compound	case	theory	remark	result
amorphous HfO2 with no terminating surface groups	reaction [C6H7N]* + HfCl4 → [C6H7N]·HfCl4* at a full inhibitor layer of aniline (bound by aniline → C6H6N* + H*; 1.7 per nm²), surface cell area 1.19 nm²	rev-vdW-DF2//r2SCAN+rVV10	not checked against measurements; one patch of a glass that a learned potential made	E(adsorbed products) − E(separated reactants) -1.41 eV; energy of the separated products relative to the separated reactants 1.04 eV
OH-terminated amorphous SiO2 (4.1 OH nm⁻²)	reaction C8H18O3P* + H2 → OctPO3H2 + H* at a full inhibitor layer of octylphosphonic acid (bound by OctPO3H2 + OH* → PC8H18O3* + H2O; 4.1 per nm²), surface cell area 1.45 nm²	optB88-vdW//r2SCAN+rVV10	r2SCAN+rVV10 missed its lab check on layers' densities and losses; one patch of a glass that a learned potential made; the reference surface relaxed to a lower form; the slab has a lower form	activation barrier relative to the adsorbed state 1.57 eV; energy of the transition state with respect to the separated reactants 1.48 eV; E(adsorbed products) − E(separated reactants) 0.77 eV; energy of the separated products relative to the separated reactants 2.46 eV; byproduct desorption energy, E_des 1.69 eV
Ru(0001)-(1×1)-H with H in fcc sites	reaction Ru(tmm)(CO)3 → Ru(tmm)(CO)2* + CO* (Ru(tmm)(CO)3 = tricarbonyl(trimethylenemethane)ruthenium), surface cell area 1.01 nm²	optB88-vdW//r2SCAN+rVV10	not checked against measurements	E(adsorbed products) − E(separated reactants) -0.26 eV
bare (100) face of copper	reaction Ru(tmm)(CO)3 → C7H5O3Ru* + H* (by C-H scission; Ru(tmm)(CO)3 = tricarbonyl(trimethylenemethane)ruthenium), surface cell area 1.01 nm²	r2SCAN+rVV10	-	Bader partial charge on the reacting C atom in the transition-state structure -0.38 e; Bader partial charge on the reacting H atom in the transition-state structure -0.15 e
bare TiN(100) slab	reaction [I]* + Ru(EtCp)2 → EtCp* + [I]Ru(EtCp) (Ru(EtCp)2 = bis(ethylcyclopentadienyl)ruthenium) at a full inhibitor layer of iodoethane (bound by EtI → C2H5* + I*; 1.7 per nm²), surface cell area 1.78 nm², p = 10 Pa	transition-state theory on rev-vdW-DF2//r2SCAN+rVV10	not checked against measurements; no saddle was found; the products lie above the transition state; with estimated vibrations	lg(r_net / s⁻¹) per site, competing pathways excluded, T = 150 °C -24.6; lg(r_net / s⁻¹) per site, competing pathways excluded, T = 250 °C -16.8; lg(r_net / s⁻¹) per site, competing pathways excluded, T = 350 °C -13.1
bare (110) face of tungsten	reaction [C4H9S]* + HfCp(OMe)3 → OMe* + [C4H9S]Hf(C5H5)(OMe)2 (HfCp(OMe)3 = (cyclopentadienyl)trimethoxohafnium) at a full inhibitor layer of butanethiol (bound by BuSH → C4H9S* + ½ H2; 6.1 per nm²), less one molecule per cell,, surface cell area 1.48 nm², p = 10 Pa	transition-state theory on rev-vdW-DF2//r2SCAN+rVV10	not checked against measurements; from a constrained structure, not a true saddle; the final products' energy is unknown; the reference layer relaxed to a lower form; with estimated vibrations	lg(r_net / s⁻¹) per site, competing pathways excluded, T = 150 °C -45.4; lg(r_net / s⁻¹) per site, competing pathways excluded, T = 250 °C -38.2; lg(r_net / s⁻¹) per site, competing pathways excluded, T = 350 °C -33.2